Within r2SCAN+SOC, MgHfCu4Zn2 (P4/mmm) is found to have a formation energy of -0.12 eV/atom.